AM05 gives AgPbAs (P42/mmc) (at 3 GPa) a cell volume per atom of 25.9 Å³ per atom.
MACE-MPA-0 (machine-learned potential) predicts that Ag1 La1 O6 Sr1 Te1 (F-43m) has a softest optical mode frequency at q = 0 (negative if unstable) of -243.2 cm^-1.
DFT-PBE gives CdZn2O3 (Cm) (+1.5% uniaxial strain along [100]) a unit-cell parameter a of 12.68 Å, a b-axis length of 3.363 Å, a lattice parameter c of 8.002 Å, a density ρ of 5.847 g/cc, a mean nearest-neighbor separation of 2.033 Å and a shortest O nearest-neighbour distance of 1.968 Å.
SevenNet-l3i5 (machine-learned potential) gives Al1 Bi1 O3 (R3m) a cell volume per atom of 11.5 Å³ per atom.
DFT-PBE gives ordered Si0.5Ge2.5N4 (I-4) (+2% equibiaxial strain in (001)) a unit-cell parameter a of 6.967 Å, a lattice parameter c of 6.627 Å, a density ρ of 5.196 g/cc, a mean nearest-neighbor separation of 1.827 Å, a shortest Ge nearest-neighbour distance of 1.855 Å and a d_max from Ge to its first coordination shell of 1.898 Å.
DFT-PBEsol predicts that ilmenite-type MnSnO3 (strained +1.5% in shear between [11-20] and [0001]) (remark: not the ground state) has a maximum site-projected spin moment of 4.435 μB, an energy relative to the unstrained structure of 0.312 meV per atom and a τ of 0.562 GPa.
SevenNet-l3i5 (machine-learned potential) predicts that ordered InGa0.5Al0.5S3 (P-6m2) has a formation energy from the elements of -0.59 eV per atom.
DFT-PBE gives As4 Sn3 (I-43d) a total-energy difference E − E_P63/m of -36.95 meV per atom.